DFT results

At the DFT-r2SCAN level, Se substituting for As at the Ag(110)/GaAs(110) interface (0.73×10¹⁴ per cm²) (remark: an idealized interface; this method failed its lab check on Si and Ge) shows a ΔSBH for electrons (doped − undoped) of -0.02 eV.
At the r²SCAN+rVV10 level, P63/mmc Ti2AlC(0001) on F-43m SiGe(110) (remark: this method failed a lab check: work of separation) shows a work of interfacial separation of 3.95 J/m^2.
According to DFT-r2SCAN, Ti3AlC2 on InAs(001) has a specific interface energy γ$_{i}$ of -0.99 J/m^2.
At the r²SCAN with hybrid band edges level, the a-B$_{0.6}$Al$_{0.4}$O$_{1.5}$/GaN interface (remark: a learned potential made the glass) shows a valence band discontinuity (hole barrier) of 1.485 eV.
According to r²SCAN+rVV10 with HSE06 band edges, cubic AlAs (111)A grown on β-BiF$_{3}$ (101) has a VBO (film relative to the substrate) of 3.48 eV.
According to r²SCAN with hybrid band edges, the a-Ga$_{0.8}$La$_{0.2}$O$_{1.09}$N$_{0.27}$/GaN interface (remark: a learned potential made the glass) has a valence band discontinuity (hole barrier) of 0.024 eV.
According to r²SCAN+rVV10 with HSE06 band edges, rhombohedral BaGeF$_{6}$ (10-10) grown on cubic C (100) has a VBO (film relative to the substrate) of -4.05 eV and a CBO (film relative to the substrate) of -0.80 eV.
According to r²SCAN with HSE06 band edges, Au3Cu on GaN(0001) (remark: this method failed its lab check) has an n-SBH of 0.92 eV and a p-SBH of 2.23 eV.
At the r²SCAN+rVV10 level, the Ta (110)/Nb$_{2}$O$_{5}$ (100) (B-type pentoxide structure) interface (remark: this method failed its lab check) shows a work of separation (WoS) of 3.77 J/m^2, a min(W$_{sep}$, 2γ_metal) of 3.77 J/m^2 and a wetting angle of 71 degrees.
At the r²SCAN+rVV10 level, the NiAl (110)/AlF$_{3}$ (10−10) (rhombohedral trifluoride structure) interface (remark: this method failed a lab check: a work of adhesion's change between two substrates) shows a work of separation (WoS) of 0.19 J/m^2, a min(W$_{sep}$, 2γ_metal) of 0.19 J/m^2 and a wetting angle of 155 degrees.
At the DFT-r2SCAN level, crystalline W3YN4 on amorphous HfSiO4 with 2 O/nm² between them (remark: a learned potential made the glass) shows an electrode work function (WF) after interface cleavage of 4.438 eV and an unrelaxed interfacial separation energy per unit area of 1.497 J/m^2.
At the r²SCAN+rVV10 with HSE06 band edges level, orthorhombic AuSn$_{4}$ (010)/cubic SrS (100) (remark: this method failed a lab check: a barrier's change between two metals on one substrate) shows an n-SBH of 1.57 eV and a p-SBH of 1.84 eV.